cubic WPd₁₂ (Im3̄, cubic) / r²SCAN / ρ: 12.03 g/cm³ / energy relative to competing phases: 69 meV per atom / cohesive energy: 4.40 eV atom⁻¹ / DOS at E_F: 0.76 per eV per atom
W2Co3Ge (P63/mmc) / PBEsol / bulk modulus: 299 GPa
tetragonal Rb₂Cu₂HfTe₄ (P4₂/mcm, tetragonal), Hᵢ / the study of a defect (r²SCAN, against HSE06's band edges) / formation energy of interstitial H⁺ with the Fermi level at the valence band maximum: 1.20 eV
(0001)-oriented hexagonal Pt₄Cu₃ surface (P6₃/mmc, hexagonal) / r²SCAN / work function: 5.69 eV
hexagonal Bi₂Nb₃S₆ (P6₃/mcm, hexagonal) / r²SCAN / average volume per atom: 22.9 Å3/atom
monoclinic CuTaO₃ (C2/m, monoclinic) / r²SCAN+U+rVV10 / ρ: 7.91 g/cm³
(111)-oriented orthorhombic Cr₃B₂ surface (Cmmm, orthorhombic) / r²SCAN / work function: 4.98 eV
(113)-oriented tetragonal Ga₂GeS surface (P4̄m2, tetragonal) / r²SCAN / surface energy γ: 0.69 J/m^2
W4CoNiB4 (Pmmm) / r²SCAN / magnetic moment per atom: 0.00 Bohr magnetons per atom
CoPd (R-3m), (10-14) surface / r²SCAN / surface energy γ: 1.47 J/m^2
orthorhombic HgZrO₃ (Pnma, orthorhombic) / DD-RSH-CAM with spin-orbit coupling / theoretical smallest vertical gap relative to the band gap E_g, both from DD-RSH-CAM: 0.00 eV
PdInSn (Cmce), (311) surface / r²SCAN / surface energy γ: 0.83 J/m^2